First-principles data

Compound; Symmetry; Functional; Result
tetragonal AuPd3Zr2; P4mm, tetragonal; r2SCAN; "shortest Pd–Pd distance 2.81 Å; distance between the nearest zirconium and palladium atoms 2.81 Å; distance between the nearest palladium and gold atoms 2.84 Å"
orthorhombic Pd5BaSi2; Immm, orthorhombic; r2SCAN; "distance between the nearest palladium and silicon atoms 2.38 Å; distance between the nearest barium and palladium atoms 3.38 Å"
tetragonal AlGa3Ni12; P4/mmm, tetragonal; r2SCAN; "distance between the nearest nickel and aluminum atoms 2.49 Å; shortest Ni–Ni distance 2.49 Å; distance between the nearest nickel and gallium atoms 2.50 Å"
orthorhombic La3SbN2; Pmmn, orthorhombic; r2SCAN; "distance between the nearest lanthanum and nitrogen atoms 2.35 Å; distance between the nearest lanthanum and antimony atoms 3.33 Å"
HfPd2Au2; C2/m; r2SCAN; "distance between the nearest hafnium and palladium atoms 2.78 Å; distance between the nearest palladium and gold atoms 2.84 Å"
Tl(NH3)2F; C2/c; r2SCAN+rVV10; "distance between the nearest nitrogen and hydrogen atoms 1.01 Å; distance between the nearest hydrogen and fluorine atoms 1.87 Å; distance between the nearest thallium and nitrogen atoms 2.59 Å"
orthorhombic PdGdSi; Pmmn, orthorhombic; r2SCAN; "distance between the nearest palladium and silicon atoms 2.52 Å; distance between the nearest gadolinium and palladium atoms 2.90 Å; distance between the nearest gadolinium and silicon atoms 2.98 Å"
orthorhombic GaAu5Ag2; Pbam, orthorhombic; r2SCAN; "distance between the nearest gold and gallium atoms 2.68 Å; distance between the nearest silver and gold atoms 2.82 Å"
rhombohedral Sn2Ni3Se2; R-3m, rhombohedral; r2SCAN; "distance between the nearest nickel and selenium atoms 2.28 Å; distance between the nearest nickel and tin atoms 2.77 Å"
monoclinic C15H9ClO; P2_1, monoclinic; r2SCAN+rVV10; "distance between the nearest carbon and hydrogen atoms 1.08 Å; distance between the nearest carbon and oxygen atoms 1.22 Å; shortest C–C distance 1.36 Å; distance between the nearest carbon and chlorine atoms 1.74 Å"
rhombohedral BiAgY2O6; R3, rhombohedral; r2SCAN; "distance between the nearest bismuth and oxygen atoms 2.09 Å; distance between the nearest yttrium and oxygen atoms 2.22 Å; distance between the nearest silver and oxygen atoms 2.30 Å"
Hf2CoPdCu2Al2; P-4m2; r2SCAN; "distance between the nearest hafnium and cobalt atoms 2.65 Å; distance between the nearest hafnium and copper atoms 2.65 Å; distance between the nearest cobalt and aluminum atoms 2.66 Å; distance between the nearest copper and aluminum atoms 2.66 Å; distance between the nearest palladium and aluminum atoms 2.71 Å"
monoclinic Pu3CuK2O12; C2/m, monoclinic; r2SCAN; "distance between the nearest plutonium and oxygen atoms 1.76 Å; distance between the nearest copper and oxygen atoms 1.90 Å; distance between the nearest potassium and oxygen atoms 2.65 Å"
orthorhombic NiZrSi2; Immm, orthorhombic; r2SCAN; "distance between the nearest nickel and silicon atoms 2.21 Å; shortest Si–Si distance 2.27 Å; distance between the nearest zirconium and silicon atoms 2.70 Å; distance between the nearest zirconium and nickel atoms 2.89 Å"
tetragonal In3Zr12Hf; P4/mmm, tetragonal; r2SCAN; "shortest Zr–Zr distance 3.14 Å; distance between the nearest zirconium and indium atoms 3.16 Å; distance between the nearest hafnium and zirconium atoms 3.17 Å"
hexagonal Fe3Nb; P6_3/mmc, hexagonal; r2SCAN; "shortest Fe–Fe distance 2.40 Å; distance between the nearest niobium and iron atoms 2.77 Å"
orthorhombic LiRb2SbS4; Fddd, orthorhombic; r2SCAN+rVV10; "distance between the nearest antimony and sulfur atoms 2.33 Å; distance between the nearest lithium and sulfur atoms 2.43 Å; distance between the nearest rubidium and sulfur atoms 3.51 Å"
tetragonal In4CoSc5; P4/mmm, tetragonal; r2SCAN; "distance between the nearest scandium and cobalt atoms 2.74 Å; distance between the nearest scandium and indium atoms 3.10 Å"
Pt5AgZn4; P4/mmm; r2SCAN; "distance between the nearest platinum and zinc atoms 2.61 Å; shortest Ag–Ag distance 2.86 Å"
tetragonal Sn2Rh2Ca; I4/mmm, tetragonal; r2SCAN; "distance between the nearest rhodium and tin atoms 2.58 Å; distance between the nearest calcium and tin atoms 3.42 Å"
orthorhombic TaCs7P4; Pmn2_1, orthorhombic; r2SCAN+rVV10; "distance between the nearest tantalum and phosphorus atoms 2.40 Å; distance between the nearest cesium and phosphorus atoms 3.36 Å"
Na2CrCl2F2; P-1; r2SCAN+U; "distance between the nearest chromium and fluorine atoms 1.95 Å; distance between the nearest sodium and fluorine atoms 2.24 Å; distance between the nearest chromium and chlorine atoms 2.46 Å"
SrPdZnSb2; P4/nmm; r2SCAN; "distance between the nearest palladium and antimony atoms 2.67 Å; distance between the nearest zinc and antimony atoms 2.76 Å; distance between the nearest strontium and palladium atoms 3.51 Å"
monoclinic MnKP4O12; C2/m, monoclinic; r2SCAN+U; "distance between the nearest phosphorus and oxygen atoms 1.46 Å; distance between the nearest manganese and oxygen atoms 1.90 Å; distance between the nearest potassium and oxygen atoms 2.74 Å"
Cs3La2CeTe6; C2/m; r2SCAN+rVV10; "distance between the nearest cerium and tellurium atoms 3.22 Å; distance between the nearest lanthanum and tellurium atoms 3.25 Å; distance between the nearest cesium and tellurium atoms 3.81 Å"
orthorhombic Sc7C2Sb3; Cmmm, orthorhombic; r2SCAN; "distance between the nearest scandium and carbon atoms 2.22 Å; distance between the nearest scandium and antimony atoms 3.07 Å"
orthorhombic In5Au4Sr2; Immm, orthorhombic; r2SCAN; "distance between the nearest gold and indium atoms 2.79 Å; distance between the nearest strontium and gold atoms 3.14 Å"
BaSr5Pt3; P2/m; r2SCAN; "distance between the nearest strontium and platinum atoms 3.02 Å; distance between the nearest barium and platinum atoms 3.09 Å"
triclinic FeCr3P6O24; P1, triclinic; r2SCAN+U; "distance between the nearest phosphorus and oxygen atoms 1.51 Å; distance between the nearest chromium and oxygen atoms 1.79 Å; distance between the nearest iron and oxygen atoms 1.96 Å"
orthorhombic GaNi3La2; Fmmm, orthorhombic; r2SCAN; "shortest Ni–Ni distance 2.37 Å; distance between the nearest nickel and gallium atoms 2.40 Å; distance between the nearest lanthanum and nickel atoms 3.06 Å"
tetragonal Al2RuSc3; P4/mmm, tetragonal; r2SCAN; "distance between the nearest scandium and ruthenium atoms 2.77 Å; distance between the nearest scandium and aluminum atoms 2.92 Å"
Mg2ScUO6; R3; r2SCAN+U; "distance between the nearest magnesium and oxygen atoms 2.03 Å; distance between the nearest scandium and oxygen atoms 2.10 Å; distance between the nearest uranium and oxygen atoms 2.14 Å"